DFT results

Calculations on ThCu₂Sn₂ (P4/nmm) with r2SCAN yield a density of 9.54 g/cm^3, a cohesive energy E_c of 4.42 eV atom⁻¹ and a density of states at the Fermi energy of 0.22 per eV per atom. Calculations on La₂PtCuSb₄ (I4̄2m) (spin-restricted) with r2SCAN yield a density of 8.23 g/cm^3, a cohesive energy E_c of 4.32 eV atom⁻¹ and a density of states at the Fermi energy of 0.40 per eV per atom. Calculations on RbGe₃AsS₅ (P1) with r2SCAN+rVV10 yield a density of 3.55 g/cm^3, a ΔE vs. competing phases of 27 meV atom⁻¹ and a cohesive energy E_c of 3.70 eV atom⁻¹. With r2SCAN, we obtain for CuFeCl4 (P-42c) a density of 2.92 g/cm^3 and a cohesive energy E_c of 3.27 eV atom⁻¹.